the tetragonal (P42/nmc) phase of HfO2 doped with Mg on 3.12% of cation sites, with 1.56% of the O sites vacant for charge compensation (stress-free, one quasi-random Hf31MgO63 cell) was studied in HSE (remark: not checked against measurements; the tetragonal cell is distorted, and is tetragonal only on average; the cell is held, and may deform if free), where its mean optical permittivity equals 4.38.
Within rev-vdW-DF2, Ti(C6H6)2 adsorbed on N/Ti-terminated TiN(100) is found to have a longest Ti-C bond length within the adsorbate of 2.29 Å and a longest C-C bond length within the adsorbate of 1.45 Å.
Within rev-vdW-DF2//r²SCAN+rVV10, the etch step (*Ge)3GeH + H2(g) → (*Ge)2GeH2 + *GeH (H2 breaking the Ge-Ge back bond) on H-Ge(111) surface with each top Ge atom singly terminated (1.25 nm² cell) (remark: r2SCAN+rVV10 missed its lab check on barriers) is found to have an activation barrier (from the adsorbed state) of 2.64 eV, a transition-state energy (relative to the separated reactants) of 2.61 eV and a reverse barrier of 1.49 eV.
Within r²SCAN, an H atom (neighbours Zn at 1.80 Å (which has 3 O), In at 1.87 Å (4 O); nearest O at 2.79 and 2.91 Å) at an O vacancy holding one H (charge 0; as H on metal; the missing O was bonded to 2 In and 1 Zn; nearest metals Zn at 1.9 Å, In at 2.2 Å, In at 2.2 Å, In at 3.2 Å and Zn at 3.2 Å) in amorphous InGaZnO4 of low density (5.53 g/cm³) (remark: not checked against measurements; a learned potential made the glass; it may ionize in a larger cell; this form is never the stable one in HSE06) is found to have an isotropic ¹H hyperfine coupling of 41.4 MHz, a principal ¹H hyperfine value (smallest in size) of 37.2 MHz, a principal ¹H hyperfine value (middle in size) of 37.8 MHz and a principal ¹H hyperfine value (largest in size) of 49.3 MHz.
monoclinic NbBr4 [#12] was studied in r²SCAN+rVV10//rev-vdW-DF2 (remark: not checked against measurements), where its harmonic free energy of formation at 200 °C (from solid Nb and Br2 gas at 1 bar) equals -0.976 eV/atom, its harmonic free energy of formation at 300 °C (from solid Nb and Br2 gas at 1 bar) equals -0.913 eV/atom and its harmonic free energy of formation at 400 °C (from solid Nb and Br2 gas at 1 bar) equals -0.850 eV/atom.
Si2Cl6 adsorbed on the Si-terminated (112) surface of tetragonal MoSi2 was studied in RPBE//rev-vdW-DF2 (remark: the same calculation in rev-vdW-DF2 missed its lab check), where its adsorption energy (negative if bound) equals 0.38 eV and its formation energy (against HCl(g), SiH4(g) and H2(g)) equals -3.63 eV.
Interstitial Cr (Cr_i) in rhombohedral Bi2Te3 (in the growth that favours it most, with chemical potentials relative to the elements of -0.48 eV for Cr) was studied in r²SCAN+rVV10 with HSE06 band edges (remark: a lower state may be missing; not checked against measurements), where its formation energy with Fermi level at valence band top (charge +3) equals -0.20 eV, its formation energy with Fermi level at valence band top (charge +2) equals -0.04 eV, its formation energy with Fermi level at valence band top (charge +1) equals 0.40 eV and its formation energy with Fermi level in mid gap equals 0.81 eV.
Within HSE, a Sb substitutional on N (Sb_N) in beta-Si3N4 (on the N site with 3 Si neighbours at a mean 1.74 Å, net spin 0 μB at charge 0 and 1 μB at charge -1) (remark: it has rearranged away from the named sites; one charge is never the lowest (negative U); such values missed their lab check) is found to have a relaxation energy (charge 0, from the geometry of charge -1) of 1.68 eV, a Huang Rhys factor (charge 0, from the geometry of charge -1) of 34, an effective phonon energy (charge 0, along the 0/-1 configuration coordinate) of 45 meV, a relaxation energy (charge -1, from the geometry of charge 0) of 1.06 eV, a Huang Rhys factor (charge -1, from the geometry of charge 0) of 20 and an effective phonon energy (charge -1, along the 0/-1 configuration coordinate) of 47 meV.